First-principles data

GGA-PBE predicts that tetragonal NaLiCu2TiSe4 (space group P-42m, No. 111) (remark: doubtful: the cell and its end members may not have kept one structure) has an enthalpy of mixing ΔH_mix from the P-43m end members NaCu3TiSe4 and NaLi3TiSe4 of -10.75 meV per atom.